DFT results

According to vdW-DF2, atomic H adsorbed on θ-TaN(0001), with a full layer of NH in the places of the next N (coverage 1.12 per nm²) (remark: an idealized termination) has a shortest bond from adsorbate H to surface Ta of 1.80 Å.